Simulation summary

Cl-doped amorphous In-Zn-O (one Cl_O, In:Zn = 1:1), originally four-coordinate O site, 1.96 Å to Zn, 2.09 Å to In, 2.14 Å to In, 2.22 Å to Zn | HISS (remark: a learned potential made the glass; not checked against measurements; one site in one model) | reaction energy of filling the O vacancy (negative if favourable) (from ½Cl2, charge 0 when empty and +1 when filled, Fermi level at the conduction band minimum): -2.44 eV | reaction energy of filling the O vacancy (negative if favourable) (from ½Cl2, charge +2 when empty and +1 when filled, Fermi level at the conduction band minimum): -2.37 eV
a-In–Ga–Zn–O with cation ratio In:Ga:Zn = 2:1:1, O atom (bonded to 3 In at 2.03 to 2.12 Å), quenched structure 6, no defects | LAK on r2SCAN geometries (remark: such values missed their lab check; a learned potential made the glass) | quadrupole coupling C_Q of ¹⁷O: 3.75 MHz
hexagonal MoAl5 (P6_322, hexagonal), r2SCAN-optimized geometry | r2SCAN + Boltzmann transport with a constant mean free path (remark: not checked against measurements) | transverse orbital magnetoresistance Δρ/ρ (averaged over three axes, with field times mean free path at 100 T nm): 0.68 % | transverse orbital magnetoresistance Δρ/ρ (averaged over three axes, with field times mean free path at 1000 T nm): 21 % | longitudinal orbital magnetoresistance Δρ/ρ (averaged over three axes, with field times mean free path at 100 T nm): 0.17 % | longitudinal orbital magnetoresistance Δρ/ρ (averaged over three axes, with field times mean free path at 1000 T nm): 6.4 %
a-In–Ga–Zn–O with cation ratio In:Ga:Zn = 4:1:1, 13 non-hydroxyl O atoms (those within 4 Å of the defect) at interstitial H (charge -1; as a hydroxyl; nearest metals Ga at 2.4 Å, In at 2.6 Å, In at 2.7 Å, In at 2.8 Å and In at 3.2 Å) | DFT (r2SCAN) (remark: not checked against measurements; a learned potential made the glass; metals trap two of the electrons, and in HSE06 such forms are almost never as stable as charge +1; includes a lasting rearrangement of the glass; without the cell's charged background, about 0.2 eV higher per unit of positive charge) | mean initial-state O 1s binding-energy shift (relative to the same atoms without the defect): -0.11 eV
trigonal Cu2Al3 (P-3m1, trigonal), Al-rich by 0.2 at.% | PBEsol + transition-state theory with r2SCAN vibrations (remark: the same calculation in r2SCAN missed its lab check on diffusion in compounds; a lower path may exist) | Arrhenius activation energy at 300 °C of the net-transport (not tracer) diffusivity of whole formula units (along c): 1.38 eV | log10 of the net-transport (not tracer) diffusivity of whole formula units in cm²/s at 100 °C (along c): -19.8 | log10 of the net-transport (not tracer) diffusivity of whole formula units in cm²/s at 300 °C (along c): -13.4 | log10 of the net-transport (not tracer) diffusivity of whole formula units in cm²/s at 400 °C (along c): -11.6
gas-phase reaction MoO2Br2 + Si(OH)(NH2)3 → MoO(OSi(NH2)3)(OH)Br2, second reactant: a molecular model of a silanol on nitride; surface modeled: silicon nitride | ωB97M-V//ωB97X-D3(BJ) (remark: not checked against measurements; another of the model's groups binds in the highest saddle, which may lie too low; part of the path wasn't followed, so the barrier may be higher) | activation enthalpy at 298 K (from separated reactants, singlet path): 8.8 kJ/mol
amorphous In-Zn oxide (In:Zn = 1:3), O atom (neighbours Zn at 1.91 Å (which has 3 O), Zn at 2.01 Å (4 O), Zn at 2.08 Å (4 O), Zn at 2.11 Å (4 O), Zn at 2.47 Å (5 O)), defect-free, quenched sample 3, 1 eV broadening, energy scale calibrated to ZnO's measured peak | LAK with a full core hole on r2SCAN geometries (remark: not checked against measurements; a learned potential made the glass) | peak cross-section of the O K-edge absorption (1st of 3 peaks): 1.11 Mb | peak cross-section of the O K-edge absorption (2nd of 3 peaks): 0.48 Mb | peak cross-section of the O K-edge absorption (3rd of 3 peaks): 0.40 Mb
SiH2F2 adsorbed on Ni/Si-terminated NiSi(010) (axes b < a < c) | detailed balance with unit sticking on rev-vdW-DF2 (remark: this method missed its lab check on binding energies) | log10 of the desorption rate constant in s⁻¹ (200 °C): 8.4 | log10 of the desorption rate constant in s⁻¹ (300 °C): 9.8 | log10 of the desorption rate constant in s⁻¹ (400 °C): 10.8
diamond cubic silicon (Fd-3m, cubic), Au substitutional (Au_Si), charge +1, spin 1, about Cs symmetry, nucleus: Si with 4 Si at 2.35 to 2.36 Å, 5.95 Å from the atom with the most spin, mean of 2 alike | r2SCAN on HSE06 geometries (remark: the ground state is unsure; the isotropic part lacks core polarization) | isotropic ²⁹Si hyperfine coupling a: -9.53 MHz | axial ²⁹Si hyperfine coupling b (A∥ = a + 2b): -2.06 MHz
α-aluminum oxide (R-3c, rhombohedral), Co interstitial defect (Co_i), M_tot = 3 μ_B at q = +2, M_tot = 2 μ_B at q = +1 | DFT (r2SCAN) (remark: such barriers missed their lab check, and real ones can be far lower) | Marcus capture barrier (electron capture at charge +2): 2.35 eV | classical capture barrier from the configuration-coordinate curves (hole capture at charge +1): 0.43 eV | Marcus capture barrier (hole capture at charge +1): 0.41 eV
Si-doped wurtzite GaN with Si on 12.5% of cation sites and charge-compensating vacancies on 4.17% of cation sites, σ = 0, single SQS configuration, Ga40Si6N48 | hybrid DFT (HSE06) (remark: not checked against measurements) | longitudinal sound speed along c at open circuit: 8.26 km/s
free pair of neutral gallium and rhenium atoms, most stable electronic state found, E = 0 for the dissociated atoms | scalar-relativistic LDA (remark: not checked against measurements; lacks spin-orbit coupling, which matters here) | interaction energy (1 Å apart): 168.0 eV | interaction energy (1.1 Å apart): 104.9 eV | interaction energy (1.2 Å apart): 66.31 eV | interaction energy (1.3 Å apart): 42.09 eV | interaction energy (1.4 Å apart): 26.54 eV | interaction energy (1.5 Å apart): 16.19 eV
H-covered In0.5Ga0.5P(001)-2×2, reaction CH3(g) + H* → CH4(g) (abstraction by a radical) at a surface P atom, one H per dimer, 1.28 nm² cell | RPBE//r2SCAN+rVV10 (remark: not checked against measurements; one random arrangement of the alloy) | adsorption energy before reaction (negative if bound): 0.02 eV | reaction energy (from the separated reactants to the separated products): -1.48 eV | reaction energy (from the separated reactants to the adsorbed products, before desorption): -1.34 eV | desorption energy of the gaseous product: -0.15 eV
tetragonal tantalum arsenide (TaAs) (I4_1md, tetragonal), unsupported 0.52-nm-thick nanosheet with (100) faces, made, [010] transport, 3 ML slab, 300 K | RPBE on rescaled r2SCAN geometries (remark: not checked against measurements) | ballistic conductance per width: 2.96 G₀/nm | ballistic conductance per cross-sectional area: 0.440 ×10¹⁵ S/m² | ratio to the bulk's ballistic conductance per area: 10.9 | ratio to the bulk's conductivity (at the same constant relaxation time): 5.43
Si-Sn oxidation reaction of Si(OH)3-SnH3 (a molecular model of SiGeSn) with aqueous peroxyacetic acid, 1 M etchant, +3 explicit H2O, multi-step oxidation | B3LYP-D4/C-PCM (remark: this method missed its lab check) | Gibbs energy rise at 25 °C (between the two points that set ωB97M-V's barrier): 76.3 kJ/mol
Rh(cod) adsorbed on Rh(211), cod: 1,5-cyclooctadiene | rev-vdW-DF2 (remark: this method missed its lab check) | formation energy (against Rh(s), CH4(g) and H2(g)): 5.67 eV